Simulation summary

Task: estimate the RPBE result for Pt8Cu3Ag5 in R-3m (reactions: oxygen reduction, pH: 0).
Answer: limiting potential of oxygen's reduction to water in RPBE 0.52 V